{"formula": "cubic Eu3Ir4Ge4", "sg": "I-43m", "xc": "r2SCAN", "Vzz at the Ir nucleus [×10²¹ V/m²]": -3.56, "(Vxx − Vyy)/Vzz at the Ir site": 0.08}
{"formula": "orthorhombic Ni4PtGa", "sg": "Imma", "xc": "r2SCAN", "Vzz at the Pt nucleus [×10²¹ V/m²]": 3.74, "(Vxx − Vyy)/Vzz at the Pt site": 0.79}
{"formula": "orthorhombic CaPtIn4", "sg": "Cmcm", "xc": "r2SCAN", "Vzz at the Pt nucleus [×10²¹ V/m²]": 4.87, "(Vxx − Vyy)/Vzz at the Pt site": 0.16}
{"formula": "hexagonal Y3IrAu2In3", "sg": "P-62m", "xc": "r2SCAN", "Vzz at the Au nucleus [×10²¹ V/m²]": 27.1, "(Vxx − Vyy)/Vzz at the Au site": 0.00, "absolute value of the nuclear quadrupole coupling constant of gold [MHz]": 358, "highest ν_NQR(Au) [MHz]": 179}
{"formula": "rhombohedral Tl2HgNpBr6", "sg": "R3", "xc": "r2SCAN+U", "Vzz at the Hg nucleus [×10²¹ V/m²]": -0.021, "(Vxx − Vyy)/Vzz at the Hg site": 0.00, "absolute value of the nuclear quadrupole coupling constant of mercury [MHz]": 0.200, "highest ν_NQR(Hg) [MHz]": 0.100}
{"formula": "tetragonal LaPdPtSb2", "sg": "P4/nmm", "xc": "r2SCAN", "Vzz at the Pt nucleus [×10²¹ V/m²]": -5.63, "(Vxx − Vyy)/Vzz at the Pt site": 0.00}
{"formula": "RbHg2InBr8", "sg": "P-1", "xc": "r2SCAN+rVV10", "Vzz at the Hg nucleus [×10²¹ V/m²]": -32.4, "(Vxx − Vyy)/Vzz at the Hg site": 0.47}
{"formula": "AcOsAl4Si2", "sg": "P4/mmm", "xc": "r2SCAN", "Vzz at the Os nucleus [×10²¹ V/m²]": -3.75, "(Vxx − Vyy)/Vzz at the Os site": 0.00, "absolute value of the nuclear quadrupole coupling constant of osmium [MHz]": 78.0, "highest ν_NQR(Os) [MHz]": 39.0}